Simulation summary

| formula | symmetry | case | theory | remark | result |
|---|---|---|---|---|---|
| MnCsO6At | P312 | - | HSEsol | - | computed HOMO-LUMO gap 1.972 eV; largest local magnetic moment (spin contribution) 2.895 μ_B |
| Al6Zr5Hf | Ima2 | two widely spaced dopants | HISS | - | mean density of states in a window of roughly ±0.4 eV centred on EF 0.479 states/eV per atom |
| TiMnIrZn | - | (110) film, about 8 Å thick, with Zr for the outermost Ti | DFT-PBEsol | - | average nearest-neighbour interatomic distance 2.553 Å; thickness excluding van der Waals radii 7.365 Å; distance from a substituent to the closest unsubstituted atom of the slab 2.606 Å |
| ordered CdTe0.5Se0.5 | P3m1 | - | DFT-PBEsol | - | mean atomic volume 31 Å³ per atom |
| Sb6SSe3Te5 | Cm | two-dimensional structure, number of layers: 2 | rVV10 | - | energy of cleavage 0.4 J/m² |
| ordered Cd0.75Zn0.25Te | Pm | neutral Cd monovacancy (V_Cd) (site 1 of 3), 32-atom supercell, referenced to the pure elements | PBEsol+D3 | doubtful: it includes the strain energy of another functional's geometry | formation energy E_f 2.4 eV |
| Fe2GaAl | Fm-3m | neutral Al vacancy, 32-atom cell, from the pure elements | PET-OMat-S (machine-learned potential) | - | formation energy E_f 1.9 eV |
| Cr3V2ZrNb6 | Cmmm | - | hybrid DFT (HSE06) | - | computed band gap 0.0 eV |
| TiCrAgS4 | I2_12_12_1 | Ti-site Sb (Sb_Ti), substitution level 1/4 | DFT (r2SCAN) | - | computed HOMO-LUMO gap 0.000 eV |
| Cu2AlGaS4 | C2 | - | PET-OMAD-S (machine-learned potential) | - | mean atomic volume 18 Å³ per atom |
| CaPt6B2 | P6/mmm | (10-11) surface, 14.4 Å film | DFT-PBEsol | - | surface energy per unit area 1.8 J/m² |
| Ba5Mg4Ga | P4/mmm | (101) surface, 8.1 Å film | DFT (r2SCAN) | - | work function Φ 2.7 eV |
| In4CuPt2 | R-3m | - | DFT (r2SCAN) | - | mean density of states in a window of roughly ±0.2 eV centred on EF 0.421 states/eV per atom |
| TiHf3S4Se4 | Pm | - | rVV10 | doubtful: the gap is so narrow that the bands may be inverted | effective mass of electrons 0.63 m₀ |
| Al3Ti4 | Cmmm | Al-site Zn (Zn_Al), substitution level 1/12 | TM | - | mean density of states in a window of roughly ±0.4 eV centred on EF 0.700 states/eV per atom |
| Al2Ti | C2/m | Ti-site Pb (Pb_Ti), substitution level 1/18 | rMS-RPBEl | doubtful: it includes the strain energy of another functional's geometry | energy of substitution 3.3 eV |
| Ga2Au2Y | Cmme | Ga-site Si (Si_Ga) (4-fold site), substitution level 1/12 | DFT (r2SCAN) | - | unit cell dimension a 6.085 Å; b lattice parameter 6.079 Å; c 10.54 Å; average distance from the dopant site to its 4 nearest neighbors 2.492 Å; relative change in mean atomic volume -0.458 % |
| Sn6Cu5Au(11-20) | R-3 | film thickness 3.6 Å | DFT (r2SCAN) | - | mean density of states in a window of roughly ±0.2 eV centred on EF 0.561 states/eV per atom |
| α-V2Cu3O8 | - | vanadium-site Te (Te_V), substitution level 1/4 | DFT (r2SCAN) | - | unit cell dimension a 5.186 Å; b lattice parameter 5.441 Å; c 6.554 Å; average distance from the dopant site to its 4 nearest neighbors 1.856 Å; relative change in mean atomic volume 3.137 % |
| NbW2TiSe8 | P-6m2 | W-site Mo (Mo_W), substitution level 1/8 | rVV10 | - | mean density of states in a window of roughly ±0.4 eV centred on EF 0.397 states/eV per atom |
| Rh2Sc3Mg3 | P-62m | neutral Sc monovacancy (V_Sc), 24-atom supercell, referenced to the pure elements | rev-vdW-DF2 | doubtful: it includes the strain energy of another functional's geometry | formation energy E_f 2.8 eV |
| Hf2TiSiC4 | P3m1 | (11-20) surface, 8.5 Å film | DFT-PBEsol | - | E_vac − E_CBM 2.9 eV |
| Cu2Pt | - | (001) thin film, ~11 Å thick, outermost Cu replaced by Fe | DFT (r2SCAN) | - | magnetic moment per atom 0.6 μ_B/atom |
| InCaBr3 | Cmcm | - | DFT (r2SCAN) | - | mean atomic volume 33 Å³ per atom |
| Ti2TaO6(001) | P4_2/mnm | film thickness 13.4 Å | DFT-PBEsol | doubtful | surface energy per unit area 1.3 J/m² |
| Cu2Hf | P6/mmm | Cu-site Au (Au_Cu), substitution level 1/24 | DFT (r2SCAN) | - | mean density of states in a window of roughly ±0.4 eV centred on EF 0.513 states/eV per atom |
| Ta2ScK3O9 | P-3m1 | Ta-site Zr (Zr_Ta), substitution level 1/6 | DFT (r2SCAN) | doubtful | energy of substitution 1.8 eV |
| Cu2LaSrSb2 | P-3m1 | La-site Ca (Ca_La), substitution level 1/4 | r2SCAN+SOC | - | mean density of states in a window of roughly ±0.4 eV centred on EF 0.351 states/eV per atom |
| VNbSnS6 | P3m1 | S-site P (P_S) (site 5 of 6), 4.17% P doping | HSE06+D3(BJ) | doubtful: the cells may differ in a second way, such as a distortion that only some of them made, so their differences needn't come from the stated change | net spin magnetic moment per cell 4.999 μ_B; largest local magnetic moment (spin contribution) 1.445 μ_B |
| Sc2AsS(11-20) | R-3m | film thickness 13.1 Å | hybrid DFT (HSE06) | doubtful: it includes the strain energy of another functional's geometry | surface energy per unit area 1.2 J/m² |
| CoRuY2 | P4/mmm | Co-site Ni (Ni_Co), substitution level 1/8 | DFT-PBEsol | doubtful: two programs disagree under PBEsol | largest local magnetic moment (spin contribution) 0.471 μ_B |
| CoAsO4 | C2/m | two-dimensional structure, number of layers: 4 | PET-OMAD-S+D3(BJ) (machine-learned potential) | - | energy of cleavage 0.5 J/m² |